Task: estimate the optB88-vdW//rev-vdW-DF2 result for the reaction HCOOH* → HCO* + OH* on Mo(110) precovered with 4.5 N(CH3)2 per nm² (1.12 nm² cell) (remark: the same calculation in rev-vdW-DF2 missed its lab check on clean surfaces' barriers; the layer rearranges into a higher form than its reference, and a lower one may exist).
Answer: activation energy from the adsorbed reactant 0.49 eV, reverse activation energy relative to the separately adsorbed products 1.77 eV and ΔΔE_TS (covered − clean, each vs. gas phase) 0.91 eV

Q: What does optB88-vdW//rev-vdW-DF2 give for H2(ads) → 2 H(ads) on Al/Ir-terminated IrAl(110), Cl precoverage 8.8 nm⁻² (cell cross-section 1.02 nm^2) (remark: the same calculation in rev-vdW-DF2 missed its lab check on clean surfaces' barriers; the barrier may be too low, as DFT didn't follow the whole path)?
A: The activation energy from the adsorbed reactant is 1.78 eV and the transition-state energy referenced to the vapor-phase reactant is 1.71 eV.

Q: What does r²SCAN+rVV10//rev-vdW-DF2 give for *CH3CNHCH → *CH3CNCH + *H on the Co/Si-terminated CoSi2(110) facet (remark: the same calculation in rev-vdW-DF2 missed its lab check)?
A: The activation energy from the adsorbed reactant is 1.49 eV.

Q: What does r²SCAN+rVV10//rev-vdW-DF2 give for the reaction Rh(CH2CHCH2)(CO)2* → Rh(CH2CHCH)(CO)2* + H* on Si-terminated MnP-type RhSi(011) (axes b < a < c) precovered with 3.8 N(CH3)2 per nm² (cell cross-section 1.58 nm^2) (remark: the same calculation in rev-vdW-DF2 missed its lab check on clean surfaces' barriers)?
A: The activation energy from the adsorbed reactant is 1.92 eV, the transition-state energy referenced to the vapor-phase reactant is -0.69 eV and the ΔΔE_TS (covered − clean, each vs. gas phase) is 1.00 eV.

Q: What does r²SCAN+rVV10//rev-vdW-DF2 give for the reaction Ru(Me-amd)2(CO)2* → Ru(CH3NC(CH3)NCH2)(Me-amd)(CO)2* + H* on Al-terminated RuAl(100) precovered with 1.9 Me-amd per nm² (1.61 nm² cell, Me-amd: N,N'-dimethylacetamidinate) (remark: the same calculation in rev-vdW-DF2 missed its lab check on clean surfaces' barriers)?
A: The activation energy from the adsorbed reactant is 1.38 eV.

Q: What does rev-vdW-DF2 give for N2H4* dissociation to NH2NH* + H* on O/Ru(0001) with 5.9 O atoms/nm² (A = 1.02 nm²) (remark: this method missed its lab check on clean surfaces' barriers)?
A: The activation energy from the adsorbed reactant is 1.07 eV, the reverse activation energy relative to the separately adsorbed products is 1.30 eV and the ΔΔE_TS (covered − clean, each vs. gas phase) is 0.08 eV.

Task: estimate the RPBE//rev-vdW-DF2 result for the reaction Sc(acac)3* → Sc(acac)2* + acac* on Al/Sc-terminated Al3Sc(111) precovered with 4.9 CH3 per nm² (2.03 nm² cell, acac: acetylacetonate) (remark: DFT didn't follow the whole path; the reactant is unbound in this method, so this means little).
Answer: activation energy from the adsorbed reactant 0.88 eV

Q: What does RPBE//rev-vdW-DF2 give for the reaction AlH3(N(CH3)3)* → AlH3* + N(CH3)3* on Al-terminated θ-CuAl2(001) precovered with 1.1 hfac per nm² (1.83 nm² cell, hfac: hexafluoroacetylacetonate) (remark: the saddle has no imaginary mode on a rigid slab)?
A: The activation energy from the adsorbed reactant is 1.01 eV and the transition-state energy referenced to the vapor-phase reactant is 0.01 eV.

Q: What does RPBE//rev-vdW-DF2 give for the reaction Si(CH3)3(OCH(CH2N(CH3)2)(CH3))* → dmap* + Si(CH3)3* on Ni(111) (dmap: 1-dimethylamino-2-propoxide) (remark: the reactant is unbound in this method, so this means little)?
A: The activation energy from the adsorbed reactant is 2.19 eV.

Q: What does rev-vdW-DF2 give for the elementary step Si2Cl6* + * → SiCl2SiCl3* + Cl* on Mo5Si3(110) with Si termination (remark: this method missed its lab check)?
A: The activation energy from the adsorbed reactant is 0.25 eV and the transition-state energy referenced to the vapor-phase reactant is -0.27 eV.

Q: What does optB88-vdW//rev-vdW-DF2 give for the reaction Al(CH3CH(CH2)CH3)Cl* → Al(CH3CH(CH2)CH3)* + Cl* on Al-terminated D023-ZrAl3(110) (remark: the same calculation in rev-vdW-DF2 missed its lab check)?
A: The activation energy from the adsorbed reactant is 0.13 eV.

Task: estimate the rev-vdW-DF2 result for the reaction MoOI2* → MoOI* + I* on Mo/Si-terminated tetragonal MoSi2(110) (remark: this method missed its lab check; the saddle has no imaginary mode on a rigid slab).
Answer: activation energy from the adsorbed reactant 0.44 eV

Task: estimate the RPBE//rev-vdW-DF2 result for the elementary step CH3N(C)CH2CNC* + * → CH3N(C)CHCNC* + H* on Co(0001).
Answer: activation energy from the adsorbed reactant 1.13 eV

Q: What does rev-vdW-DF2 give for the reaction HfH(cyclo[CCHCHCHCH])Cp(NH)Cl* → HfH(cyclo[CCHCHCHCH])(NH)Cl* + (Cp)* on Hf/N-terminated HfN(100) (remark: this method missed its lab check)?
A: The activation energy from the adsorbed reactant is 1.56 eV.

Task: estimate the optB88-vdW//rev-vdW-DF2 result for cyclo[CCHCHCH(O)CHCH]* → cyclo[CCCHCH(O)CHCH]* + H* on Ir(100) (remark: the same calculation in rev-vdW-DF2 missed its lab check).
Answer: activation energy from the adsorbed reactant 0.63 eV

Task: estimate the RPBE//rev-vdW-DF2 result for the reaction NH3* → NH2* + H* on Rh(111) precovered with 1.9 (MeCp) per nm² (1.57 nm² cell).
Answer: activation energy from the adsorbed reactant 1.23 eV, reverse activation energy relative to the separately adsorbed products 1.07 eV and transition-state energy referenced to the vapor-phase reactant 1.03 eV

Task: estimate the rev-vdW-DF2 result for the reaction Ni(iPr-amd)* → Ni(CH3CH(CH3)NC(CH3)NC(CH3)CH3)* + H* on Al-terminated NiAl(100) (iPr-amd: N,N'-diisopropylacetamidinate) (remark: this method missed its lab check; the barrier may be too low, as DFT didn't follow the whole path).
Answer: activation energy from the adsorbed reactant 0.65 eV

Q: What does rev-vdW-DF2 give for SiICH3(ads) → SiCH3(ads) + I(ads) on clean Si-terminated ZrSi2(021), axes c < a < b (remark: this method missed its lab check)?
A: The activation energy from the adsorbed reactant is 0.10 eV.

Q: What does RPBE//rev-vdW-DF2 give for cleavage of SiH3Cl* into SiH2Cl* and H* on CoSi(100) with Co/Si termination and 1.9 preadsorbed Cp per nm² (cell cross-section 1.56 nm^2) (remark: it may split as it lands)?
A: The activation energy from the adsorbed reactant is 0.40 eV.

Task: estimate the rev-vdW-DF2 result for splitting of an adsorbed CF species into atomic C and atomic F, both adsorbed on Pt(111) (remark: this method missed its lab check).
Answer: activation energy from the adsorbed reactant 1.81 eV

Task: estimate the RPBE//rev-vdW-DF2 result for the reaction Ni(CH2CHCH2)(Cp)* → Ni(CH2CHCH)(Cp)* + H* on Ni-terminated δ-Ni2Si(100) (axes b < a < c) precovered with 7.6 H per nm² (cell cross-section 1.05 nm^2) (remark: the layer rearranges into a higher form than its reference, and a lower one may exist; an adsorbate's ring lies on the surface, and has nearly left its metal; the barrier may be too high, as the path starts above the reactants' lowest state; the reactant is unbound in this method, so this means little).
Answer: activation energy from the adsorbed reactant 1.10 eV

Q: What does RPBE//rev-vdW-DF2 give for CH3CCHCCH2_ads → CH3CCHCCH_ads + H_ads on aluminum-terminated Ni2Al3(10-11)?
A: The activation energy from the adsorbed reactant is 1.24 eV.

Q: What does optB88-vdW//rev-vdW-DF2 give for the fragmentation of surface-bound AlH(CH3)2 into surface-bound AlH(CH3) and CH3 on aluminum-terminated Al3Ta(110) with 17.2 predeposited aluminum atoms per square nanometer (cell cross-section 1.4 nm^2) (remark: the same calculation in rev-vdW-DF2 missed its lab check on clean surfaces' barriers; the barrier may be too high, as the path starts above the reactants' lowest state)?
A: The activation energy from the adsorbed reactant is 0.47 eV, the transition-state energy referenced to the vapor-phase reactant is -0.74 eV and the ΔΔE_TS (covered − clean, each vs. gas phase) is 0.38 eV.

Task: estimate the optB88-vdW//rev-vdW-DF2 result for the reaction SiH2I2* → SiH2I* + I* on Si-terminated PtSi(011) (axes b < a < c) precovered with 3.8 CH3 per nm² (cell cross-section 1.58 nm^2) (remark: the same calculation in rev-vdW-DF2 missed its lab check on clean surfaces' barriers).
Answer: activation energy from the adsorbed reactant 0.19 eV, reverse activation energy relative to the separately adsorbed products 1.71 eV and transition-state energy referenced to the vapor-phase reactant -0.52 eV